Simulation summary

Compound  Space group  System  Method  Remark  Result
gas-phase dissociation IrCp(C2Me2) → IrCp + MeC≡CMe  -  C2Me2: 2-butyne  PBE0-D3(BJ)//ωB97X-D3(BJ)  not checked against measurements  bond dissociation energy at 0 K 4.46 eV
aqueous [Hf(C2F3O2)(OH)3(H2O)2]  -  distorted octahedral, singlet, ligand bound by 1 carboxyl O; ligand, in any protonation state: trifluoroacetate  ωB97M-V/SMD//B3LYP-D4 with no outer waters  -  intrinsic atomic orbital charge on Hf 1.73 e; intrinsic atomic orbital charge on the trifluoroacetate ligand -0.66 e; mean intrinsic atomic orbital charge per water ligand 0.16 e; mean intrinsic atomic orbital charge per hydroxide ligand -0.46 e; intrinsic atomic orbital charge on the most positive H 0.441 e
a-InGaZnO (In:Ga:Zn = 1:3:2)  -  H atom (neighbours Zn at 1.69 Å (which has 3 O), Zn at 2.06 Å (4 O); nearest O at 2.79 and 2.85 Å) at interstitial H (charge -1; as H on metal; nearest metals Zn at 1.7 Å, Zn at 2.1 Å, Ga at 2.5 Å, In at 3.2 Å and Zn at 3.4 Å)  HSE06 on r2SCAN geometries  such values missed their lab check, which had only other elements; a learned potential made the glass; usually not the lowest form at this charge  quadrupole coupling C_Q of ²H 0.051 MHz; field-gradient asymmetry η 0.15
O vacancy with added H near the interface of amorphous HfO2 on monolayer WSe2  -  2.0 Å deep in a-HfO2, measured from interface 1  HISS  one site in one model; the defect moves or rebonds away from this site; includes a wider rearrangement of the stack; a lower structure may be missing; the passivant doesn't stay bonded at the defect; a nearby site is lower; a lower state of another sort isn't counted; an unsure charge correction; not checked against measurements  passivation reaction energy (negative if exothermic) exchanging atoms with H2 molecules (Fermi level at mid-gap of monolayer WSe2) -0.38 eV
BN  F-43m  C on N's site, charge -1, atom: B with 1 C at 1.55 Å and 3 N at 1.59 Å, 1.6 Å from the defect  DFT (r2SCAN)  -  Bader charge of B (ground state) 2.09 e; change in the Bader charge of B (from the perfect crystal) -0.10 e
wurtzite CoO(0001) with 5.7 bridging OH per nm² (a model of cobalt's native oxide) versus methylated amorphous SiO2 (a model of SiOCH), with 2.8 Si-CH3 and 1.4 OH per nm²  -  initial uptake of bis(ethylcyclopentadienyl)ruthenium after the inhibitor acetic acid (100 Pa; a layer with a one-molecule gap in each cell wherever it stays, which leaves SiOCH with none), precursor partial pressure 10 Pa  transition-state theory on optB88-vdW//r2SCAN+rVV10 (no better than guessing on published processes)  r2SCAN+rVV10 missed its lab check on sticking probabilities; first steps on ideal surfaces, not a film's selectivity; one patch of a glass that a learned potential made; the slab may have a lower form; this approach missed its lab check on selectivity; this method nearly closes the oxide's gap; uptake on SiOCH may be too high; uptake on oxidised Co may be too low  log10 of the uptake rate on oxidised Co over that on SiOCH (250 °C) -2.2; log10 of the uptake rate on oxidised Co over that on SiOCH (350 °C) -2.0
gallium-doped Hf0.5Zr0.5O2 in the polar Pca2_1 phase, Ga on 6.25% of cation sites with compensating V_O on 1.56% of O sites  -  lattice-matched to the polar phase's (111) plane under -1% biaxial strain, own minimum-energy orientation, cation disorder from a single Hf15Zr15Ga2O63 SQS  DFT (LDA)  not checked against measurements  shortest edge of the pseudocubic cell 4.976 Å; middle edge of the pseudocubic cell 4.992 Å; longest edge of the pseudocubic cell 5.161 Å
adsorbed NH on Sc–Si-terminated ScSi(010) (lattice constants ordered c < a < b)  -  -  RPBE//rev-vdW-DF2  the same calculation in rev-vdW-DF2 missed its lab check; the program warned about an electronic state  formation energy (against NH3(g) and H2(g)) -0.01 eV